Computed values

We ran SOGGA on a neutral H interstitial in MgZr2Ti (P4/mmm) (36-atom cell, from the pure elements) (remark: doubtful: it includes the strain energy of another functional's geometry) and found that its formation energy is -0.92 eV.

When a neutral vacant Nb site (site 3 of 3) in Nb₃WV₂C₆ (Pm) (supercell size: 24 atoms, reference: pure elements) is calculated with OFR2 (remark: doubtful: it includes the strain energy of another functional's geometry), the formation energy is 4.04 eV.